Formula & Symmetry & Method & Result \\
\hline
Ba4OF6 & P63mc & HSE06 hybrid DFT & calculated minimum vertical gap between the valence and conduction bands 5.35 eV; calculated band gap in the presence of spin-orbit coupling 5.25 eV \\
Tl3Zn2CrF9 & C2/m & r2SCAN+U shifted to the HSE06 gap & long-wavelength refractive index 1.80; ε$_{inf}$ 3.23; n at 589 nm 1.83; long-wavelength Δn 0.012; refractive-index anisotropy at 589 nm 0.021; reciprocal dispersive power 27 \\
Cs$_{2}$CaMgAs$_{2}$ & P$\bar{4}$m2, #115 & r2SCAN+rVV10 & m$_{e}$* 0.29 m₀ \\
Ba3Pb2TeO9 & P-1 & r2SCAN meta-GGA & ⟨V$_{Bader}$⟩(Ba) 23.8 Å³; ⟨V$_{Bader}$⟩(Pb) 16.3 Å³; ⟨V$_{Bader}$⟩(Te) 8.7 Å³; ⟨V$_{Bader}$⟩(O) 14.3 Å³ \\
FePO4 & P63mc & HSE06 hybrid DFT & calculated minimum vertical gap between the valence and conduction bands 4.25 eV \\
Fr2RbEuCl6 & R-3m & r2SCAN+rVV10 & ΔE$_{f}$ -2.34 eV per atom \\
RhZn2 & I41/amd & r2SCAN meta-GGA & ratio of absorption cross-section to particle volume for a small sphere suspended in water at wavelengths of 400 to 700 nm 20 μm²/μm³; ratio of absorption cross-section to particle volume for a small sphere suspended in water at wavelengths of 700 to 1350 nm 6.3 μm²/μm³ \\
Ti$_{2}$VMo$_{6}$ & C2/m, #12 & r2SCAN meta-GGA & bulk elastic modulus 219 GPa \\